First-principles data

Formula & Symmetry & Theory & Result \\
\hline
C13H20ClGaN2O2 & P-1, triclinic & r2SCAN+rVV10 shifted to the HSE06 gap & refractive index extrapolated to infinite wavelength 1.73; electronic dielectric constant 2.99; RI at 589 nm 1.78; birefringence Δn at long wavelengths 0.187; Δn at 589 nm 0.243; V-number 19 \\
BaB4O6F2 & P21/c, monoclinic & r2SCAN shifted to the HSE06 gap & refractive index extrapolated to infinite wavelength 1.57; electronic dielectric constant 2.48; RI at 589 nm 1.58; birefringence Δn at long wavelengths 0.073; Δn at 589 nm 0.075; V-number 90 \\
Ta12MoO33 & C2 & r2SCAN shifted to the HSE06 gap & refractive index extrapolated to infinite wavelength 2.07; electronic dielectric constant 4.30; RI at 589 nm 2.13; birefringence Δn at long wavelengths 0.066; Δn at 589 nm 0.072; V-number 27 \\
BaSr2TiO5 & Immm & r2SCAN shifted to the HSE06 gap & refractive index extrapolated to infinite wavelength 2.01; electronic dielectric constant 4.04; RI at 589 nm 2.06; birefringence Δn at long wavelengths 0.035; Δn at 589 nm 0.040; V-number 27 \\
inverse spinel Ga2CuO4 & Imma, orthorhombic & r2SCAN shifted to the HSE06 gap & refractive index extrapolated to infinite wavelength 1.98; electronic dielectric constant 3.91; RI at 589 nm 2.04; birefringence Δn at long wavelengths 0.086; Δn at 589 nm 0.098; V-number 19 \\
Bi2SrK7B15O30 & R32, rhombohedral & r2SCAN shifted to the HSE06 gap & refractive index extrapolated to infinite wavelength 1.59; electronic dielectric constant 2.54; RI at 589 nm 1.61; birefringence Δn at long wavelengths 0.004; Δn at 589 nm 0.004; V-number 46 \\
ReKF6 & R-3m, rhombohedral & r2SCAN shifted to the HSE06 gap & refractive index extrapolated to infinite wavelength 1.57; electronic dielectric constant 2.46; RI at 589 nm 1.49; birefringence Δn at long wavelengths 0.032; Δn at 589 nm 0.223; direct absorption onset at α = 1 μm⁻¹ 1.96 eV \\
VRb3Cs3Br8 & R-3m, rhombohedral & r2SCAN+U+rVV10 shifted to the HSE06 gap & refractive index extrapolated to infinite wavelength 1.61; electronic dielectric constant 2.60; RI at 589 nm 1.64; birefringence Δn at long wavelengths 0.007; Δn at 589 nm 0.008; V-number 36 \\
CsRbNa2I4 & P2/m & r2SCAN+rVV10 shifted to the HSE06 gap & refractive index extrapolated to infinite wavelength 1.78; electronic dielectric constant 3.16; RI at 589 nm 1.82; birefringence Δn at long wavelengths 0.014; Δn at 589 nm 0.016; V-number 26 \\
Ti4RbO8 & Cm, monoclinic & r2SCAN+U shifted to the HSE06 gap & refractive index extrapolated to infinite wavelength 2.40; electronic dielectric constant 5.76; RI at 589 nm 1.91; birefringence Δn at long wavelengths 0.275; Δn at 589 nm 0.642; direct absorption onset at α = 1 μm⁻¹ 1.22 eV \\
CdCu2GeSe3S & Cm, monoclinic & r2SCAN shifted to the HSE06 gap & refractive index extrapolated to infinite wavelength 2.98; electronic dielectric constant 8.88; RI at 589 nm 3.36; birefringence Δn at long wavelengths 0.175; Δn at 589 nm 0.228; direct absorption onset at α = 1 μm⁻¹ 1.05 eV \\
AlGaHgSe4 & I-4, tetragonal & r2SCAN+rVV10 shifted to the HSE06 gap & refractive index extrapolated to infinite wavelength 2.63; electronic dielectric constant 6.93; RI at 589 nm 2.97; birefringence Δn at long wavelengths 0.036; Δn at 589 nm 0.152; direct absorption onset at α = 1 μm⁻¹ 2.11 eV \\